r²SCAN+D3(BJ) predicts that Cl substituting for O in Y4O [Pm-3m] (1 in 8) has a D(E) averaged from about 0.4 eV below to about 0.4 eV above EF of 1.156 states/eV per atom.